Crystal, Symmetry, System, Theory, Remark, Result
Fe2Ga3(0001), "P-3m1, no. 164", film 14.6 angstroms in thickness, HSEsol, -, density of states N(E) averaged over approximately EF ± 0.2 eV 0.316 states/eV per atom; spin polarisation near the Fermi level -17.19 %; maximum atom-resolved spin moment 3.000 Bohr magnetons
ZrTa2C, "Cmmm, no. 65", -, r²SCAN+rVV10, -, density of states N(E) averaged over approximately EF ± 0.2 eV 0.516 states/eV per atom; average vF 4.144 10⁵ m/s
B2 ScZn, Pm-3m, "(110) surface, 11.7 Å film", DFT-LDA, -, density of states N(E) averaged over approximately EF ± 0.2 eV 1.089 states/eV per atom
Sr2MgAu, "P4/mmm, no. 123", -, hybrid DFT (HSE06), -, density of states N(E) averaged over approximately EF ± 0.2 eV 0.677 states/eV per atom
BaSc2S3(11-20), "P-3m1, no. 164", film 7.6 angstroms in thickness, DFT (r2SCAN), -, density of states N(E) averaged over approximately EF ± 0.2 eV 0.549 states/eV per atom
PtAgCu2, "I4/mmm, no. 139", -, DFT (r2SCAN), -, density of states N(E) averaged over approximately EF ± 0.2 eV 0.255 states/eV per atom; average vF 9.435 10⁵ m/s
HfGe, -, "slab model of the (001) surface, ~10 Å thick", DFT (r2SCAN), -, density of states N(E) averaged over approximately EF ± 0.2 eV 0.285 states/eV per atom
Au4Ag3Sn2, "C2/m, no. 12", -, DFT-LDA, -, density of states N(E) averaged over approximately EF ± 0.2 eV 0.245 states/eV per atom
Y4Ru2Ag, R-3m, -, vdW-DF3-opt2, -, density of states N(E) averaged over approximately EF ± 0.2 eV 0.503 states/eV per atom
Pt8Al(100), "I4/mmm, no. 139", film 12.4 angstroms in thickness, hybrid DFT (HSE06), -, density of states N(E) averaged over approximately EF ± 0.2 eV 0.689 states/eV per atom
NaCd4As3, R-3m, -, r²SCAN+D3(BJ), -, density of states N(E) averaged over approximately EF ± 0.2 eV 0.023 states/eV per atom
PtNiCu6(010), "C2/m, no. 12", film 3.6 angstroms in thickness, DFT (r2SCAN), doubtful, density of states N(E) averaged over approximately EF ± 0.2 eV 0.499 states/eV per atom
ScTiNi(001), "Pnma, no. 62", film 7.3 angstroms in thickness, hybrid DFT (HSE06), -, density of states N(E) averaged over approximately EF ± 0.2 eV 0.530 states/eV per atom
YCoSn, Pnma, "(100) surface, 14.4 Å film", DFT (r2SCAN), -, density of states N(E) averaged over approximately EF ± 0.2 eV 0.642 states/eV per atom
Zr2TaTe6, "C2/m, no. 12", -, OFR2, -, density of states N(E) averaged over approximately EF ± 0.2 eV 0.466 states/eV per atom
TiNbMo(11-20), "P3m1, no. 156", film 11.2 angstroms in thickness, optB88-vdW, -, density of states N(E) averaged over approximately EF ± 0.2 eV 1.222 states/eV per atom